At the GGA-PBEsol level, Rb2O [P63/mmc] (remark: doubtful) shows a lattice constant c of 14.49 Å. According to GGA-PBEsol, Au8OF6 [R-3] (remark: without LO-TO splitting) has a highest optical phonon frequency at Γ of 366 1/cm.